Computed values

amorphous phase of In-Ga-Zn-O with 1:2:1 cation stoichiometry, Ga atom (neighbours O at 1.85, 1.86 and 1.87 Å; H at 1.56 Å; nearest metal In at 3.12 Å; 1.56 Å from the defect) at interstitial H (charge -1; as H on metal; nearest metals Ga at 1.6 Å, Zn at 2.6 Å, Ga at 2.8 Å, Zn at 2.9 Å and In at 3.0 Å) by LAK ΔSCF on r2SCAN geometries (remark: not checked against measurements; a learned potential made the glass; usually not the lowest form at this charge; includes a lasting rearrangement of the glass; without the cell's charged background, about 0.2 eV higher per unit of positive charge) -> core-level Ga 2p binding-energy shift (relative to its element's mean in the defect-free film) -0.62 eV
Ga2O3 with an amorphous structure, Ga atom (neighbours O at 1.89, 1.93, 1.96 and 2.01 Å; H at 1.66 Å; nearest metal Ga at 2.68 Å; 1.66 Å from the defect) at interstitial H (charge -1; as H on metal; nearest metals Ga at 1.7 Å, Ga at 1.9 Å, Ga at 2.8 Å, Ga at 3.2 Å and Ga at 3.3 Å) by LAK ΔSCF on r2SCAN geometries (remark: not checked against measurements; a learned potential made the glass; usually not the lowest form at this charge; without the cell's charged background, about 0.2 eV higher per unit of positive charge) -> core-level Ga 2p binding-energy shift (relative to its element's mean in the defect-free film) -0.49 eV
amorphous InGaZnO4 with an amorphous Al2O3 overlayer, Ga atom (bonded to 3 O at 1.87 to 1.96 Å and 1 Zn at 2.45 Å; 1.5 Å from the defect's centre; 0.5 Å into the amorphous InGaZnO4 from the interface) at an O vacancy (charge 0; 0.2 Å into the amorphous InGaZnO4 from the interface) in a stack by PBEsol ΔSCF on HSE06 geometries (remark: atoms' shifts narrowly missed their lab check; one small model of the interface) -> core-level Ga 2p binding-energy shift (relative to the mean line inside the amorphous InGaZnO4 without the defect) -0.70 eV, initial-state part of the Ga 2p shift (relative to the mean line inside the amorphous InGaZnO4 without the defect) -0.26 eV, final-state (screening) part of the Ga 2p shift (relative to the mean line inside the amorphous InGaZnO4 without the defect) -0.44 eV
Al2O3 on (0001) GaN, Ga atom (bonded to 3 N at 1.86 to 1.88 Å; 2.0 Å from the defect's centre; 4.1 Å into the GaN from the interface at the Ga face (0001) of GaN) at interstitial H (charge +1; 2.2 Å into the GaN from the interface at the Ga face (0001) of GaN) in a stack by PBEsol ΔSCF on HSE06 geometries (remark: atoms' shifts narrowly missed their lab check; one small model of the interface; the glass has partly ordered) -> core-level Ga 2p binding-energy shift (relative to the same atom without the defect) 1.09 eV, initial-state part of the Ga 2p shift (relative to the same atom without the defect) 1.23 eV, final-state (screening) part of the Ga 2p shift (relative to the same atom without the defect) -0.14 eV
amorphous In-Ga-O with In:Ga = 1:5, Ga atom (neighbours O at 1.81, 1.84 and 1.87 Å; H at 1.57 Å; nearest metal Ga at 2.94 Å; 1.57 Å from the defect) at interstitial H (charge -1; as H on metal; nearest metals Ga at 1.6 Å, Ga at 2.3 Å, Ga at 2.4 Å, Ga at 2.9 Å and In at 3.2 Å) by LAK ΔSCF on r2SCAN geometries (remark: not checked against measurements; a learned potential made the glass; usually not the lowest form at this charge; without the cell's charged background, about 0.2 eV higher per unit of positive charge) -> core-level Ga 2p binding-energy shift (relative to its element's mean in the defect-free film) -0.41 eV
amorphous Ga-Zn-O with Ga:Zn = 2:1, Ga atom (neighbours O at 1.95, 1.95, 1.96 and 1.99 Å; H at 1.69 Å; nearest metal Ga at 2.67 Å; 1.69 Å from the defect) at an O vacancy with one H 2.0 Å away (charge -1; as H on metal; the missing O was bonded to 2 Ga and 2 Zn; the metals nearest to the vacant site are Ga at 1.5 Å, Zn at 1.6 Å, Ga at 2.0 Å, Zn at 2.7 Å and Zn at 2.8 Å) by HSE06 ΔSCF on r2SCAN geometries (remark: not checked against measurements; a learned potential made the glass; metals trap two of the electrons; without the cell's charged background, about 0.2 eV higher per unit of positive charge) -> core-level Ga 2p binding-energy shift (relative to its element's mean in the defect-free film) -0.48 eV
Al2SiO5 on GaN(0001), Ga atom (bonded to 1 O at 1.91 Å and 3 N at 1.92 to 1.96 Å; bonded to the added O; 1.6 Å into the GaN from the interface at the N face (000-1) of GaN) at an N dangling bond (backed by three Ga) with O in place of the N (charge 0; 1.2 Å into the GaN from the interface at the N face (000-1) of GaN) in a stack by HSE06 ΔSCF (remark: atoms' shifts narrowly missed their lab check; one small model of the interface) -> core-level Ga 2p binding-energy shift (relative to the same atom without the defect) 0.20 eV
amorphous Ga-Zn oxide (Ga:Zn = 1:1), Ga atom (neighbours O at 1.81, 1.82, 1.83 and 1.86 Å; nearest metal Zn at 2.81 Å; 2.29 Å from the defect) at interstitial H (charge +1; as a hydroxyl; nearest metals Ga at 2.3 Å, Ga at 2.3 Å, Zn at 2.4 Å, Ga at 2.7 Å and Zn at 3.0 Å) by LAK ΔSCF on r2SCAN geometries (remark: not checked against measurements; a learned potential made the glass; includes a lasting rearrangement of the glass; without the cell's charged background, about 0.2 eV higher per unit of positive charge) -> core-level Ga 2p binding-energy shift (relative to its element's mean in the defect-free film) -0.16 eV
amorphous In-Ga oxide (In:Ga = 2:1), nearest metal to an H on metal at interstitial H (charge -1) by LAK ΔSCF on r2SCAN geometries (remark: not checked against measurements; a learned potential made the glass; without the cell's charged background, about 0.2 eV higher per unit of positive charge; some sites aren't minima in HSE06; some sites include a lasting rearrangement of the glass; most sites probably have a lower form) -> core-level Ga 2p binding-energy shift (relative to its element's mean in the defect-free film, mean over 11 sites where that is Ga) -0.35 eV, core-level Ga 2p binding-energy shift (relative to its element's mean in the defect-free film, lowest of 11 sites where that is Ga) -0.68 eV, core-level Ga 2p binding-energy shift (relative to its element's mean in the defect-free film, highest of 11 sites where that is Ga) 0.00 eV, core-level Ga 2p binding-energy shift (relative to its element's mean in the defect-free film, mean over the 5 sites where it's bonded to 3 O and 1 H) -0.33 eV, core-level Ga 2p binding-energy shift (relative to its element's mean in the defect-free film, mean over the 5 sites where it's bonded to 4 O and 1 H) -0.32 eV
amorphous phase of In-Ga-Zn-O with 1:3:6 cation stoichiometry, Ga atom (with a share of the trapped electrons; neighbours O at 1.86, 1.90, 1.99 and 2.11 Å; nearest metal In at 2.65 Å; 3.57 Å from the defect) at interstitial H (charge -1; as a hydroxyl; nearest metals Zn at 2.6 Å, Zn at 2.6 Å, Zn at 2.6 Å, Ga at 2.7 Å and Zn at 2.7 Å) by r2SCAN ΔSCF (remark: not checked against measurements; a learned potential made the glass; metals trap two of the electrons, and in HSE06 such forms are almost never as stable as charge +1; includes a lasting rearrangement of the glass; without the cell's charged background, about 0.2 eV higher per unit of positive charge) -> core-level Ga 2p binding-energy shift (relative to its element's mean in the defect-free film) -0.50 eV
zinc-blende GaAs (F-43m), selenium–silicon complex (Se(As)–Si(As)), charge 0, atom: Ga with 1 Si at 2.37 Å, 2 As at 2.45 Å and 1 Se at 2.60 Å, 2.4 Å from the defect by PBEsol ΔSCF on r2SCAN geometries (remark: such values missed their lab check, which had only other elements; one k-point can split like atoms by about 0.3 eV) -> core-level Ga 2p binding-energy shift (relative to the perfect crystal) -0.04 eV
amorphous In3GaZn2O8 with an amorphous Al2O3 overlayer, Ga atom (bonded to 5 O at 1.84 to 2.11 Å; 3.0 Å from the defect's centre; at the interface) at an O vacancy with added N (charge +3; spin moment 2 μB; 1.1 Å into the amorphous In3GaZn2O8 from the interface) in a stack by r2SCAN ΔSCF on HSE06 geometries (remark: atoms' shifts narrowly missed their lab check; one small model of the interface; the mean of any spin-split line; includes a wider rearrangement of the stack; atoms move off their sites) -> core-level Ga 2p binding-energy shift (relative to the same atom without the defect) 0.79 eV
amorphous Ga-Zn-O with Ga:Zn = 5:1, Ga atom (neighbours O at 1.90, 1.92, 1.94 and 2.05 Å; H at 1.60 Å; nearest metal Ga at 2.80 Å; 1.6 Å from the defect) at two interstitial H from a split H2 (charge 0; as one H on metal and a hydroxyl; the metals nearest to either H are Ga at 1.6 Å, Ga at 2.4 Å, Ga at 2.5 Å, Zn at 2.8 Å and Ga at 3.0 Å) by r2SCAN ΔSCF (remark: not checked against measurements; a learned potential made the glass) -> core-level Ga 2p binding-energy shift (relative to its element's mean in the defect-free film) -0.50 eV
SiO2 on (1-100) GaN, Ga atom (bonded to 3 N at 1.91 to 1.95 Å; 1.9 Å from the defect's centre; 3.5 Å into the GaN from the interface) at an N vacancy (charge +1; 4.4 Å into the GaN from the interface) in a stack by PBEsol ΔSCF on HSE06 geometries (remark: atoms' shifts narrowly missed their lab check; one small model of the interface) -> core-level Ga 2p binding-energy shift (relative to the same atom without the defect) 0.56 eV, initial-state part of the Ga 2p shift (relative to the same atom without the defect) 0.97 eV, final-state (screening) part of the Ga 2p shift (relative to the same atom without the defect) -0.41 eV
Si3N4 on polar-face Al0.25Ga0.75N, Ga atom (bonded to 1 H at 1.86 Å and 4 N at 1.97 to 2.02 Å; bonded to the added H; 5.8 Å into the Al0.25Ga0.75N from the interface at the metal face (0001) of Al0.25Ga0.75N) at interstitial H (charge -1; 5.1 Å into the Al0.25Ga0.75N from the interface at the metal face (0001) of Al0.25Ga0.75N) in a stack by PBEsol ΔSCF on HSE06 geometries (remark: atoms' shifts narrowly missed their lab check; one small model of the interface) -> core-level Ga 2p binding-energy shift (relative to the same atom without the defect) -0.69 eV, initial-state part of the Ga 2p shift (relative to the same atom without the defect) -0.68 eV, final-state (screening) part of the Ga 2p shift (relative to the same atom without the defect) -0.01 eV
amorphous phase of In-Ga-Zn-O with 3:1:2 cation stoichiometry, metal atom (of those within 4 Å) whose 1s level changes most at interstitial H (charge +1) by LAK ΔSCF on r2SCAN geometries (remark: not checked against measurements; a learned potential made the glass; without the cell's charged background, about 0.2 eV higher per unit of positive charge; some sites aren't minima in HSE06; some sites include a lasting rearrangement of the glass) -> core-level Ga 2p binding-energy shift (relative to its element's mean in the defect-free film, mean over 7 sites where that is Ga) -0.01 eV, core-level Ga 2p binding-energy shift (relative to its element's mean in the defect-free film, lowest of 7 sites where that is Ga) -0.50 eV, core-level Ga 2p binding-energy shift (relative to its element's mean in the defect-free film, highest of 7 sites where that is Ga) 0.61 eV, core-level Ga 2p binding-energy shift (relative to its element's mean in the defect-free film, mean over the 4 sites where it's bonded to 4 O) 0.00 eV, core-level Ga 2p binding-energy shift (relative to its element's mean in the defect-free film, mean over the 3 sites where it's bonded to 5 O) -0.03 eV, core-level In 3d binding-energy shift (relative to its element's mean in the defect-free film, mean over 11 sites where that is In) 0.15 eV